Simulation summary

Within DFT-PBEsol, a freestanding sheet of Sc₂Te₃ is found to have an ionisation energy of 5.36 eV.
Within PBE0@PBE, the (010) surface of MgO₃Sn₂ [P2₁/m] (film thickness 8.0 Å) is found to have an ionisation energy of 5.63 eV.
Within DFT-PBE, the (112̄0) surface of delafossite AgO₂Rh [R3̄m] (film thickness 9.3 Å) is found to have an ionisation energy of 4.48 eV.
Within DFT (LDA), the (110) surface of zinc-blende GaP (film thickness 5.8 Å) is found to have an ionisation energy of 5.51 eV. As measured, it has an ionisation energy of 5.98 eV (single crystal, (110) face, 1x1 surface).
Within HSE06@PBE, the (110) surface of GaAlN2 [P4/mmm] (6.2 Å film) is found to have an ionisation energy of 5.03 eV.
Within DFT-PBE, the (11-20) surface of R8 Ge [R-3] (12.5 Å film, hydrogen-capped) is found to have an ionisation energy of 4.37 eV.
The (11-20) surface of Al2AsSb [R3m] (18.7 Å film) was studied in DFT-HSE06, where its ionisation energy equals 5.27 eV.
Within DFT (LDA), a freestanding sheet of SSeW [Cm] (2-layer slab) (remark: doubtful) is found to have an ionisation energy of 5.34 eV.
The (100) surface of InN₅Sc₄ [C2/m] (film thickness 13.8 Å) was studied in HSEsol, where its ionisation energy equals 3.68 eV.
The (10-11) surface of GaAlO3 [R-3] (4.1 Å film) was studied in DFT (LDA), where its ionisation energy equals 6.51 eV.
Within PBE+D3(BJ), a freestanding sheet of 6H-I₂Pb (2-layer slab) is found to have an ionisation energy of 6.26 eV.
The point defect F_O (site 3 of 3) in a sheet of AsO₄Sb (substituted fraction x = 1/16) was studied in PBEsol+D3 (remark: doubtful), where its ionisation energy equals 5.69 eV.
Within DFT-PBE, the (100) surface of MgO₂Zn [C2/m] (film thickness 12.9 Å) is found to have an ionisation energy of 5.21 eV.
Within DFT-r2SCAN, the (112̄0) surface of In₂PSb [R3m] (film thickness 8.8 Å) is found to have an ionisation energy of 5.06 eV.
Within HSE06@PBE, a freestanding sheet of CdI2-type HfSe₂ (2-layer slab) is found to have an ionisation energy of 5.87 eV.
Within DFT-HSE06, the (101̄0) surface of AlC₂V [P6₃mc] (film thickness 14.2 Å) (remark: doubtful: the step to a band edge, which was taken from another method's bands, may not hold here) is found to have an ionisation energy of 5.43 eV.
The (001) surface of InO₃Sc [C2/m] (film thickness 13.1 Å) was studied in DFT-PBEsol, where its ionisation energy equals 6.50 eV.
Within r2SCAN+rVV10, a freestanding sheet of OTl₂ [R3̄m] (4-layer slab) is found to have an ionisation energy of 4.94 eV.
The (010) surface of marcasite-type OsP₂ (film thickness 14.7 Å) was studied in DFT-PBE, where its ionisation energy equals 5.39 eV.
A freestanding sheet of rucklidgeite (Bi₂PbTe₄) (2-layer slab) was studied in DFT-HSE06, where its ionisation energy equals 5.28 eV.
Within DFT-PBE, the (0001) surface of NaMo3Se3 [P63/m] (9.0 Å film) is found to have an ionisation energy of 4.47 eV.
Within PBE+D3(BJ), a freestanding sheet of hexagonal GaS (4-layer slab) is found to have an ionisation energy of 5.75 eV. In experiments on GaS (P63/mmc), the ionisation energy is 6.5 eV.
The (001) surface of rock-salt SSr [Fm3̄m] (film thickness 14.9 Å) was studied in PBE+D3(BJ), where its ionisation energy equals 4.54 eV.
Within DFT-PBEsol, a freestanding sheet of Ge₃H₂Sn₃ (H → F in the outermost H layer) is found to have an ionisation energy of 6.66 eV.
Within RPBE+D3, a freestanding sheet of BiSbTe₃ [R3m] (3-layer slab) (remark: doubtful) is found to have an ionisation energy of 4.44 eV.
Within DFT-r2SCAN, a freestanding sheet of Mo₂ReS₈V is found to have an ionisation energy of 5.93 eV.
Within DFT (LDA), the (100) surface of YTeF [P4/nmm] (6.1 Å film) is found to have an ionisation energy of 4.39 eV.
Within HSEsol, a slab cut parallel to the (001) plane of O₂Si (t ≈ 9 Å, outermost O atoms replaced with Te) is found to have an ionisation energy of 6.31 eV.
The (11-20) surface of ZrSiC2 [P3m1] (6.6 Å film) was studied in DFT-PBE (remark: doubtful: the cells may differ in a second way, such as a distortion that only some of them made, so their differences needn't come from the stated change), where its ionisation energy equals 3.66 eV.
Within DFT-HSE06, the (010) surface of Al4P2AsSb [Cm] (10.1 Å film) is found to have an ionisation energy of 5.68 eV.
A slab cut parallel to the (110) plane of BaS (t ≈ 11 Å, outermost Ba atoms replaced with Pb) was studied in DFT-PBE, where its ionisation energy equals 5.18 eV.
Within DFT-PBE, the (100) surface of As₂K₂Pd [Cmcm] (film thickness 13.2 Å) is found to have an ionisation energy of 2.56 eV.